Calculated properties

non-crystalline InGaZnO4 formed by cooling at 270 kelvin per picosecond, O atom (bonded to 1 In and 2 Ga; 2.70 Å from the defect) at interstitial H (charge -1; as H on metal; nearest metals Ga at 1.7 Å, Ga at 1.8 Å, Ga at 2.5 Å, In at 2.8 Å and Ga at 3.2 Å) by DFT-r2SCAN (remark: not checked against measurements; a learned potential made the glass; usually not the lowest form at this charge; includes a lasting rearrangement of the glass; without the cell's charged background, about 0.2 eV higher per unit of positive charge; with the core hole its sign may differ) -> initial-state O 1s core-level binding energy shift relative to the O average in the defect-free film -0.07 eV, initial-state contribution to the O 1s binding energy shift, referenced to the same atom with no defect present -0.10 eV
initially bare Al(100), after adsorbing 18.9 Cl per nm², 1.27 nm² cell by RPBE//r²SCAN+rVV10 (remark: a rebuilt layer, which a real surface needn't reach; r2SCAN+rVV10 missed its lab check on level shifts) -> work function Φ 5.31 eV, ΔΦ relative to the unmodified surface 1.07 eV
gas-phase dissociative electron attachment e⁻ + THF → C4H7O (SMILES [CH]1CCCO1) + H⁻, parent molecule: tetrahydrofuran by r²SCAN-D4//ωB97X-D3(BJ) (remark: not checked against measurements) -> Eth (thermochemical, 0 K) 3.03 eV
amorphous In-Ga-Zn-O (In:Ga:Zn = 1:3:2), In atom (bonded to 5 O at 2.06 to 2.55 Å), defect-free quenched configuration #3 by DFT-r2SCAN (remark: such values missed their lab check, which had only other elements; a learned potential made the glass; the sign means little, as η is near 1) -> ¹¹⁵In quadrupolar coupling constant C_Q 244 MHz, asymmetry ηQ of the quadrupole coupling tensor 0.97
Pca2_1 HfO2 (101) slab in vacuum (8 cation layers), polar axis along c, 3 O replaced by NH on each surface per 36 Å² cell by r²SCAN+rVV10 (remark: not checked against measurements; it may have no barrier to the lower form; sensitive to the arrangement of H; only metastable) -> vacuum level of the positively polarized surface relative to the negatively polarized surface -1.85 eV, ionisation energy change ΔIE from the bare film (bulk band-edge reference, two-face average) -0.88 eV
4H-SiC, complex of a Si-site vacancy and an interstitial H atom (V_Si–H_i), 4H polytype, charge -2, C1 but nearly Cs symmetry, local vibrational mode: the highest of 3, mainly a stretch of C-H by DFT-r2SCAN -> 1D anharmonic fundamental frequency along this mode 2806 cm-1, anharmonic first-overtone frequency 5452 cm-1, anharmonic fundamental frequency with H replaced by D 2089 cm-1, ν(H)/ν(D) (anharmonic) 1.344, (ν_anh − ν_harm)/ν_harm -5.2 %
AlN(10-10) with one NH2 on each surface Al atom and one H on each surface N atom, surface Al atom (bonded to 4 N; 2.7 Å below the surface's top heavy atom; one of 6 alike) by r²SCAN+rVV10 -> bond length d(Al-N) 1.88 Å
ligand-exchange pathway from TiI4 + AlH(CH3)2 to TiHI3 + Al(CH3)2I in the gas phase by r²SCAN-D4//ωB97X-D3(BJ) (remark: not checked against measurements) -> 298 K reaction enthalpy 18.8 kJ/mol
atomic Cl on GaN(0001) with NH2 on 75% and NH3 on 25% of the top Ga atoms, 0.95/nm² coverage by rev-vdW-DF2//r²SCAN+rVV10 (remark: not checked against measurements; the slab has an unscreened polarization field) -> ΔE_ads (negative means binding) -1.33 eV, adsorption energy using one-half the total energy of free Cl2 as the zero 0.09 eV
reaction Ru(acac)2(CO)* → Ru(acac)2* + CO* on Ru(0001), acac: acetylacetonate by harmonic transition-state theory on RPBE//rev-vdW-DF2 -> log10(kf/s⁻¹) at 200 °C 11.3, log10(kf/s⁻¹) at 300 °C 11.7, log10(kf/s⁻¹) at 400 °C 11.9, log₁₀(k_−1/s⁻¹), reverse step, per site with θ = 1 for each reacting adsorbate, T = 300 °C 12.8
InF3(01-12), reaction In* + 3 F* + 2 HI(g) → In vacancy + InFI2(g) + 2 HF(g) at a top In atom (originally bonded to 6 F), 1.17 nm² cell by r²SCAN+rVV10 (remark: this method missed its lab check on which materials etch) -> energy of the overall reaction per atom removed 3.07 eV
reaction SiN(CH3)2* → N(CH3)2* + Si* on Si-terminated C49-TiSi2(021) (axes a < c < b) by harmonic transition-state theory on RPBE//rev-vdW-DF2 -> log10(kf/s⁻¹) at 200 °C 3.1, log10(kf/s⁻¹) at 300 °C 4.6, log10(kf/s⁻¹) at 400 °C 5.6, log₁₀(k_−1/s⁻¹), reverse step, per site with θ = 1 for each reacting adsorbate, T = 300 °C 8.7
SiH3(NiPr2) adsorbed on clean Si(100)-(2×2), primitive cell, buckled dimers, adsorbed as the whole molecule, 0.85 per square nanometre by r²SCAN+rVV10 (remark: at best metastable, as a reacted form is lower in r2SCAN+rVV10) -> shortest interfacial H-Si bond, adsorbate H to substrate Si 1.67 Å, largest change in d(Si–H) from the free to the adsorbed molecule 0.122 Å, largest change in d(Si–N) from the free to the adsorbed molecule -0.027 Å, largest change in d(C–N) from the free to the adsorbed molecule 0.012 Å
amorphous SiO2 film surface with an areal OH density of 4.1/nm², tricarbonyl(trimethylenemethane)ruthenium adsorbed on a full inhibitor layer of 1,2,4-triazole (bound by triazole + OH* → C2H2N3* + H2O; 3.4 per nm²), less one molecule per cell,, A = 1.45 nm² per cell by optB88-vdW//r²SCAN+rVV10 (remark: not checked against measurements; one patch of a glass that a learned potential made; the slab has a lower form) -> adsorption energy of the intact molecule, negative when bound -0.85 eV
SiO2/Si(001) (model 3), Si dangling bond (backed by three Si, a centre of the Pb family) with added NH2 near the interface, distance from interface 1 into the Si: 0.9 Å by DFT-HSE06 (remark: one site in one model; the site was built around H, so may be tight; a lower structure may be missing; not checked against measurements) -> passivation reaction energy (negative if exothermic) exchanging atoms with N2 molecules and H2 molecules (Fermi level at mid-gap of Si) -2.21 eV, energy of the passivation reaction consuming NH3 and liberating 1/2 H2, for a Fermi level in the middle of the Si gap (negative values exothermic) -1.10 eV
AlHI(a) → AlH(a) + I(a) on IrAl(110)-Al/Ir by harmonic transition-state theory on optB88-vdW//rev-vdW-DF2 (remark: the same calculation in rev-vdW-DF2 missed its lab check on barriers; the barrier may be far too high, as the path may not begin at the reactant's lowest pose; DFT didn't follow the whole path; the saddle is mainly another motion than the bond's breaking) -> log₁₀(k_−1/s⁻¹), reverse step, per site with θ = 1 for each reacting adsorbate, T = 300 °C 7.7
ordered InAs0.25P0.75 (P-43m), Sn on the P site (Sn_P), alloy with an ordered atomic arrangement by DD-RSH-CAM (remark: this method missed its lab check) -> highest thermodynamically stable charge state 1 e, lowest value of q among the stable charge states -1 e
diamond-cubic Ge (Fd-3m), interstitial H, charge -1 by DFT-r2SCAN -> on-site spring constant k_min of hydrogen in the most compliant direction 2.0 eV/Å², middle eigenvalue of the on-site force-constant matrix of H 2.0 eV/Å², largest eigenvalue of the on-site force-constant matrix of H 7.7 eV/Å²
amorphous Ta2O5 film surface with an areal OH density of 4.7/nm², MoCl5 adsorbed on a full inhibitor layer of acetylacetone (enol) (bound by Hacac + OH* → C5H7O2* + H2O; 3.1 per nm²), less one molecule per cell,, A = 1.27 nm² per cell by rev-vdW-DF2//r²SCAN+rVV10 (remark: not checked against measurements; one patch of a glass that a learned potential made; the slab has a lower form) -> adsorption energy of the intact molecule, negative when bound -1.24 eV
the product complex of the gas-phase silylation Al(CH3)2Cl + Si2H6 → Al(SiH3)(CH3)Cl + SiH3CH3, singlet by r²SCAN-D4//ωB97X-D3(BJ) (remark: not checked against measurements) -> enthalpy relative to the separated reactants at 298 K -23.0 kJ/mol
gas-phase dissociative ionization e⁻ + BMeCl → BCl + CH3⁺ + 2 e⁻ by B2GP-PLYP-D3(BJ)//ωB97X-D3(BJ) (remark: not checked against measurements) -> Eth (thermochemical, 0 K) 12.60 eV
LuGa3 (Pm-3m), averaged over orientations, single crystal with fully diffuse surfaces by PBEsol + a Boltzmann size-effect model (remark: not checked against measurements; its bulk resistivity comes from a calculation that missed its lab check) -> film resistivity ρ at t = 5 nm, T = 295 K 20.5 uOhm cm, film resistivity ρ at t = 10 nm, T = 295 K 16.1 uOhm cm, film resistivity ρ at t = 20 nm, T = 295 K 13.8 uOhm cm, film resistivity ρ at t = 50 nm, T = 295 K 12.4 uOhm cm
wurtzite-type ZnO with sodium substituted on 4.17% and boron on 4.17% of the cation sites, fully relaxed, single Zn44Na2B2O48 SQS, single domain by DFT-HSE06 (remark: the same calculation in r2SCAN+rVV10 missed its lab check) -> piezoelectric coefficient d33 9.3 pm/V, piezoelectric coefficient d31 -4.5 pm/V, piezoelectric coefficient d15 -9.7 pm/V, d33,f with in-plane substrate clamping, along c 5.05 pm/V
gas-phase reaction BF2(OH) → BF(OH) + F by a collision-limit estimate on ωB97M-V//PBE0-D3(BJ) (remark: not checked against measurements) -> log10 of an upper bound on the high-pressure rate constant in s⁻¹ at 200 °C -60.7, log10 of an upper bound on the high-pressure rate constant in s⁻¹ at 300 °C -47.1, log10 of an upper bound on the high-pressure rate constant in s⁻¹ at 400 °C -37.5
dissociative electron ionisation of an isolated LaHCl2 molecule into LaCl2⁺, atomic hydrogen and 2 outgoing electrons by B2GP-PLYP-D3(BJ)//ωB97X-D3(BJ) (remark: not checked against measurements) -> Eth (thermochemical, 0 K) 8.68 eV
the reaction IrO(MeCp)* → Ir(MeCp)* + O* on Ir(211) by harmonic transition-state theory on optB88-vdW//rev-vdW-DF2 (remark: the same calculation in rev-vdW-DF2 missed its lab check on barriers) -> log10(kf/s⁻¹) at 200 °C 9.2, log10(kf/s⁻¹) at 300 °C 9.9, log10(kf/s⁻¹) at 400 °C 10.3, log₁₀(k_−1/s⁻¹), reverse step, per site with θ = 1 for each reacting adsorbate, T = 300 °C 0.7
interstitial Ru atom in organosilicate glass (SiCOH) with one methyl per three Si atoms, EF − E_VBM = Eg/2 by HSE06 on r²SCAN geometries (remark: not checked against measurements; the glass is a bond-switching model) -> equilibrium charge state 0.00 e
amorphous In-Ga-Zn oxide (In:Ga:Zn = 5:1:3), Zn atom (bonded to 4 O at 1.94 to 2.11 Å), defect-free, quenched sample 3 by HSE06 on r²SCAN geometries (remark: such values missed their lab check; a learned potential made the glass) -> ⁶⁷Zn NQCC (C_Q) 15.0 MHz
MoSi2 (I4/mmm), Re on the Mo site (Re_Mo) by RPBE + defect scattering theory (remark: not checked against measurements; only the initial slope, as a whole at.% may add far less; may not be converged with the cell's size) -> Δρ0,avg/c in the dilute limit 16.2 μΩ cm per at.%
wurtzite GaN with Ca on 16.7% of the cation sites and Si on 16.7% of the cation sites, (0001) film at +2% biaxial strain, one quasi-random Ga32Ca8Si8N48 cell, single domain by DFT (LDA) (remark: not checked against measurements) -> e33 1.24 C m⁻², e31 -0.27 C m⁻², e15 -0.20 C m⁻², effective thin-film piezoelectric coefficient e31,f -0.73 C m⁻²
Al(CH3)2BrCl adspecies on the Al termination of Al3Ti(110) by optB88-vdW//rev-vdW-DF2 (remark: the same calculation in rev-vdW-DF2 missed its lab check) -> formation energy w.r.t. Al(s) + HBr(g) + CH4(g) + HCl(g) + H2(g) -2.89 eV
gaseous ReI(CO)5 by PBE0-D3(BJ) -> dipole moment 2.66 D, energy of the highest occupied molecular orbital -6.86 eV, theoretical ΔE_HOMO-LUMO 4.36 eV, zero-point vibrational correction 114.7 kJ/mol, S°(298 K) 490 J/(mol K), harmonic wavenumber of the strongest infrared band 2139 cm-1